1. amorphous SiO2/largely crystalline HfO2 with a layer of B-Zr oxide containing 75% B and 25% Zr: r²SCAN with HSE06's opening (remark: a learned potential made the glass) calculated energy gap of the slab 5.063 eV